{"formula": "Hf3IrAl3Si2", "sg": "P-62m, hexagonal", "xc": "HSE06", "remark": "doubtful: it includes the strain energy of another functional's geometry", "heat of formation [eV/atom]": -0.79}
{"formula": "Al8Si", "sg": "I4/mmm, tetragonal", "xc": "HSE06", "remark": "doubtful: it includes the strain energy of another functional's geometry", "heat of formation [eV/atom]": 0.07}
{"formula": "BaCuSn", "sg": "C2/m, monoclinic", "xc": "r2SCAN+SOC", "remark": "doubtful: it includes the strain energy of another functional's geometry", "heat of formation [eV/atom]": -0.47}
{"formula": "GdBiO3", "sg": "Cm, monoclinic", "xc": "r2SCAN", "remark": "doubtful: it includes the strain energy of another functional's geometry", "heat of formation [eV/atom]": -2.50}
{"formula": "Cs2ZnCl5", "sg": "P4/mmm, tetragonal", "xc": "TM", "remark": "doubtful: it includes the strain energy of another functional's geometry", "heat of formation [eV/atom]": -1.49}
{"formula": "Ba6AlGa3Ge2Si2", "sg": "P1, triclinic", "xc": "PBEsol", "heat of formation [eV/atom]": -0.51}
{"formula": "CuHg2InSe4", "sg": "Cm, monoclinic", "xc": "MACE-MPA-0 (machine-learned potential)", "heat of formation [eV/atom]": -0.31}
{"formula": "W4Mo4CoNi", "sg": "P1, triclinic", "xc": "PET-OMat-S (machine-learned potential)", "heat of formation [eV/atom]": 0.17}
{"formula": "Ga2AlAsSb2", "sg": "C222, orthorhombic", "xc": "PET-OMat-S (machine-learned potential)", "heat of formation [eV/atom]": -0.21}
{"formula": "PdTaF6", "sg": "C2/m, monoclinic", "xc": "PET-MAD-S 1.6 (machine-learned potential)", "remark": "doubtful: it includes the strain energy of another functional's geometry", "heat of formation [eV/atom]": -2.73}
{"formula": "MgLa2Zn", "sg": "P4/mmm, tetragonal", "xc": "r2SCAN+SOC", "remark": "doubtful: it includes the strain energy of another functional's geometry", "heat of formation [eV/atom]": -0.23}
{"formula": "Sc3Hf", "sg": "Pmmn, orthorhombic", "xc": "OFR2", "heat of formation [eV/atom]": 0.03}